DFT results

Calculations on CdHgTe2 (space group Cm) with r²SCAN yield a volume of 35.4 Å³ per atom.
Calculations on Li4Sr3PbN4 (space group I-42m, #121) with vdW-DF-C09 yield an energy of formation of -0.65 eV per atom.
Calculations on B3Al3P5As (space group Pmm2) with GGA-PBE yield a lattice constant a of 3.539 Å, a lattice constant b of 10.57 Å and a lattice constant c of 5.275 Å.
With PET-OMat-S (machine-learned potential), we obtain for CsInTe3 (space group P2_1/c, #14) (remark: without LO-TO splitting) a top optical phonon of 172 cm⁻¹.
Calculations on the Hg2ZnTe3(010) surface (space group Imm2, #44) (slab thickness = 20.6 Å) with GGA-PBE yield an electron affinity of 4.68 eV.
Calculations on r-boron nitride (space group R3m, #160) with rVV10 (remark: doubtful: it includes the strain energy of another functional's geometry) yield an energy of formation of -1.33 eV per atom. As measured, it has a formation enthalpy of -247.6 kJ/mol (r-BN (rhombohedral), 298 K, derived from measured w-BN to r-BN transformation enthalpy, transformation enthalpy calorimetry).
With PET-MAD-S 1.6+D3(BJ) (machine-learned potential), we obtain for a 2D sheet of NbMoReS6 (space group Cm, #8) (3 ML) a cleavage energy of 0.50 J/m².
With GGA-PBEsol, we obtain for the 2H-copper(I) aluminate(11-20) surface (slab thickness = 7.1 Å) a mean distance to the nearest neighbour of 1.826 Å, a distance between the film's outermost nuclei of 5.794 Å and a shortest distance between two atoms of 1.767 Å.
With GGA-PBEsol, we obtain for an In atom occupying a Si lattice site in willemite-II trisilicon tetranitride (space group I-43d, #220) (In doping level: 8.33%) a calculated widest gap near the Fermi level of 3.616 eV and a calculated gap between filled and empty levels of 0.000 eV. When undoped Si3N4 (amorphous) is measured, the band gap is 5.0 eV (approximate value).
Calculations on a neutral Ga-on-Sc antisite defect in ScInGa2Se6 (space group P-3m1, #164) (40-site supercell) with GGA-PBE yield a mean outward shift of the defect site's first shell of neighbours of 0.140 Å and a largest shift of a host atom of 0.906 Å.
With r²SCAN, we obtain for the 3C-gallium monophosphide(110) surface (slab thickness = 11.5 Å) a mean distance to the nearest neighbour of 2.337 Å, a distance between the film's outermost nuclei of 10.04 Å and a shortest distance between two atoms of 2.315 Å.
With PET-OMat-S (machine-learned potential), we obtain for a neutral missing Si atom (site 1 of 4) in Si4CGe3 (space group Cm, #8) (32 atoms per supercell, pure elements as reference) a defect formation energy of 1.36 eV.
With PET-MAD-S 1.6 (machine-learned potential), we obtain for the IrPt(10-10) surface (space group R-3m, #166) (slab thickness = 5.5 Å) a surface energy of 2.24 J/m².
With GFN1-xTB (tight binding), we obtain for SnSi5 (space group P3m1, #156) a volume of 23.4 Å³ per atom.
With optB88-vdW, we obtain for WTi3Se5Te3 (space group P3m1) a calculated band gap of 0.00 eV.
Calculations on the (100) surface of zinc metasilicate (ZnSiO3) (space group C2/m, #12) (slab thickness = 11.8 Å) with GGA-PBEsol yield an ionization potential of 6.42 eV.
With GGA-PBE, we obtain for Al3PSb2 (space group Cm, #8) an energy of formation of -0.27 eV per atom.
Calculations on Au substituting for Ag (9-fold site) in MgYAg (space group P31m) (1 in 9) with r²SCAN yield a substitution energy of -1.41 eV.
Calculations on a sheet of 1T-PtSe2 (space group P-3m1) (2 layers) with PBE+D3(BJ) yield a mean distance to the nearest neighbour of 2.518 Å, a height between the outermost atoms of 7.603 Å and a mean spacing of the layers of 4.979 Å.
With r²SCAN, we obtain for the lonsdaleite germanium(0001) surface (H-terminated 16.5 Å slab) an electron affinity of 3.96 eV.
With GGA-PBE, we obtain for the TiWO5(100) surface (space group Pmn2_1, #31) (slab thickness = 3.8 Å) a calculated band gap of 2.70 eV.
Calculations on a 2D sheet of antimony(III) selenide (Sb2Se3) with GLLB-SC yield a calculated band gap of 1.16 eV.
Calculations on a neutral In self-interstitial in Ag2In3 (space group P-3m1, #164) (30-atom host supercell, In-rich regime) with GGA-PBE (remark: doubtful: it includes the strain energy of another functional's geometry) yield a defect formation energy of 0.33 eV.
Calculations on the Ga2AlN3(010) surface (space group Imm2, #44) (slab thickness = 19.1 Å) with GGA-PBE yield an electron affinity of 3.85 eV.
With r²SCAN, we obtain for a Mg atom occupying a Li lattice site in LiCaP (space group P31m, #157) (1 in every 9 substituted) a substitution energy of 1.59 eV.
Calculations on a sheet of Bi2Sb2TeSe5 with GGA-PBE yield an energy of formation of -0.28 eV per atom.
With PBE0@PBE, we obtain for a 2D sheet of AsSbBrCl2I3 (remark: doubtful) an ionization potential of 7.81 eV.
With HSE06@PBE, we obtain for Mg2Cd6Se4Te3S (space group Cm, #8) a calculated band gap of 1.55 eV.
With PW91, we obtain for the tetragonal rutile vanadium(IV) oxide(100) surface (slab thickness = 6.8 Å) (remark: doubtful: it includes the strain energy of another functional's geometry) a surface energy of 0.67 J/m².
Calculations on GeSb2Se2Te2 (space group R3m, #160) with rev-vdW-DF2 yield a calculated smallest direct gap of 0.349 eV.
Calculations on Pd2Sb2TeSe (space group P21) with PET-MAD-S 1.6 (machine-learned potential) yield a bulk modulus of 76 GPa.
Calculations on the corundum-type indium sesquioxide(0001) surface (space group R-3c, #167) (slab thickness = 7.4 Å) with r²SCAN yield a mean distance to the nearest neighbour of 2.067 Å, a distance between the film's outermost nuclei of 4.949 Å and a shortest distance between two atoms of 1.990 Å.